First-principles data

Within PBEsol, Ti2WN3 in Immm, orthorhombic is found to have a formation energy of -1.4 eV per atom. Within PBE, Cs3PdF5 in P4/mbm, tetragonal is found to have a formation energy of -2.3 eV per atom.